DFT results

Zr5Si3 on ZnO(10-10)
functional: r²SCAN
interface energy: -1.41 J/m²

tetragonal Ba2SnO4(001) covered by rutile IrO2(110)
functional: r2SCAN+rVV10
remark: this method failed a lab check: work of separation
work of separation: 1.29 J/m²

Ag(001) deposited on ZnWO4(010)
functional: r2SCAN+rVV10 with HSE06 band edges
electron barrier: 0.49 eV

VH2 on InP(110)
functional: r²SCAN
interface energy: 1.12 J/m²

Bi(0001) deposited on N-ended ε-TaN-type TaN(11−21)
functional: r2SCAN+rVV10
work of separation: 1.01 J/m²
work of adhesion (at most twice the metal's surface energy): 0.62 J/m²
contact angle: 0 degrees
spacing: 1.64 Å

CuZn(110) deposited on BeAl2O4(101)
functional: r2SCAN+rVV10 with HSE06 band edges
electron barrier: 4.46 eV

Se-doped Y3Si5(0001)/Si(111) interface (Se on Si site), 1.3 x 10^14 cm^-2
functional: r²SCAN
remark: a lone dopant may differ; an idealized interface; this method failed its lab check
energy relative to the main interface site (in place of Si, in the interior of Si): 1.66 eV
energy relative to the main interface site (in place of Si, in the sixth atomic layer of Si): 1.64 eV
energy relative to the main interface site (in place of Si, in the third atomic layer of Si): 1.54 eV
energy relative to the main interface site (in place of Si, in the first atomic layer of Si): 0.55 eV
energy relative to the main interface site (in place of Si, in the second atomic layer of Y3Si5): 0.00 eV
energy relative to the main interface site (in place of Si, in the interior of Y3Si5): -0.99 eV

MgPd/SiGe(110)
functional: r2SCAN with HSE06 band edges
remark: this method failed its lab check
electron barrier: 0.71 eV
hole barrier: 0.33 eV

anti-Ruddlesden-Popper Ca4P2O(001) on top of cubic InSb(110)
functional: r2SCAN+rVV10 with HSE06 band edges
valence offset (film less substrate): -0.68 eV

crystalline V3NbC4 electrode on HfO2
functional: r2SCAN with HSE06 band edges
remark: a learned potential made the glass; doubtful
hole barrier: 3.47 eV

Pt2Ge on GaN(0001)
functional: r²SCAN
interface energy: 0.78 J/m²

FeB4/Si(001)
functional: r²SCAN
interface energy: 1.48 J/m²

tetragonal InGaAs2(001) [zincblende (100)] on top of cubic GaAs(100), lattice match 2
functional: r2SCAN+rVV10 with HSE06 band edges
remark: not checked against measurements
valence offset (film less substrate): 0.08 eV
conduction offset (film less substrate): -0.66 eV

Nb2AlC/6H-SiC(000-1)
functional: r²SCAN
interface energy: 0.50 J/m²

rutile IrO2(101) covered by hexagonal BeO(10-10)
functional: r2SCAN+rVV10
remark: an idealized interface; this method failed its lab check
inverse interface capacitance with relaxed ions: 0.3 m²/F
added equivalent oxide thickness with relaxed ions: 0.1 Å

Nb(110) deposited on LaAlO3(10−10)
functional: r2SCAN+rVV10
remark: this method failed a lab check: a work of adhesion's change between two substrates
work of separation: 1.78 J/m²
work of adhesion (at most twice the metal's surface energy): 1.78 J/m²
contact angle: 106 degrees